When GaHfF7 (Cmmm) is calculated with r²SCAN+rVV10, the theoretical minimum direct band gap is 6.37 eV.
When NiCoMnMo4B7N7SeS7Br3Cl3 (P3) is calculated with DFT-HSE06, the theoretical minimum direct band gap is 1.82 eV.
We ran DFT-r2SCAN on BaY2TiO6 (Pnma) and found that its theoretical minimum direct band gap is 4.05 eV.
We ran r²SCAN+U+rVV10 on CoHfSnO6 (P6322) and found that its theoretical minimum direct band gap is 1.15 eV.
We ran DFT-HSE06 on HgAs2S4 (C2) and found that its theoretical minimum direct band gap is 2.68 eV and its bandgap calculated with spin–orbit coupling (SOC) is 2.58 eV.
We ran DFT-HSE06 on BaCuO2 (Cmcm) and found that its theoretical minimum direct band gap is 3.13 eV, its ρ is 5.38 g/cm^3 and its decomposition energy (negative if stable) is 11 meV atom⁻¹.
We ran DFT-HSE06 on PbBi2MgO8 (P2) and found that its theoretical minimum direct band gap is 1.11 eV.
We ran DFT-r2SCAN on SrZnTe2 (P42/mmc) and found that its theoretical minimum direct band gap is 0.98 eV.